{"compound": "5L MoS₂ (AbA BcB AbA BaB AbA)", "system": "sites lettered from the bottom, anions in capitals", "method": "r2SCAN+rVV10", "remark": "not checked against measurements", "E_VBM(Γ) − E_vac (top side) [eV]": -5.503, "share of the VBM partial charge density in layer 1 from the bottom [%]": 9, "share of the VBM partial charge density in layer 2 from the bottom [%]": 39, "share of the VBM partial charge density in layer 3 from the bottom [%]": 35, "share of the VBM partial charge density in layer 4 from the bottom [%]": 15, "share of the VBM partial charge density in layer 5 from the bottom [%]": 2}
{"compound": "5-layer stack of WS2 in AbA CaC AbA BcB CbC stacking", "system": "sites lettered from the bottom, anions in capitals", "method": "optB86b-vdW", "remark": "not checked against measurements", "vacuum-aligned VBM (upper-side vacuum) [eV]": -5.374, "CBM vs. vacuum (top surface) [eV]": -4.277}